We ran DFT-HSE06 on ordered Ga₀.₅In₀.₅As [R3̄m] and found that its lowest optical phonon at the zone centre (negative if imaginary) is 42.64 cm⁻¹. When the cobalt gallium germanide Co₄Ga₃Ge [P4/mmm] (under uniaxial strain of +0.5% in the [110] direction) is calculated with HSE12s, the density of states within about 0.2 eV of the Fermi level is 0.347 states/eV per atom, the spin polarisation near the Fermi level is -41.04 %, the largest spin moment on one atom is 2.008 μB, the energy relative to the unstrained cell is 0.005 meV/atom and the uniaxial stress, positive in tension is 0.108 GPa. We ran DFT-r2SCAN on In₃Al₃Sb₂As₄ [P3m1] and found that its lowest optical phonon at the zone centre (negative if imaginary) is 30.80 cm⁻¹. When SrCa3Se8 [P2] is calculated with DFT-PBEsol, the volume is 26 Å³/atom. We ran DFT (LDA) on the indium antimonide In₂Sb [P6₃/mmc] (remark: doubtful: it includes the strain energy of another functional's geometry) and found that its energy of formation is 0.0 eV/atom. When Sn4AsI5 [C2/m] is calculated with DFT-PBEsol, the calculated band gap is 0.2 eV. When Ta₂Cr₃Mn intermetallic [R3̄m] is calculated with DFT-HSE06 (remark: without LO-TO splitting), the top optical phonon is 400 cm-1. We ran DFT-PBEsol on the chromium indium boride Cr₂InB [P6₃/mmc] (in the unit cell of Cr₂AlB) and found that its net moment is 0.1 μB/atom.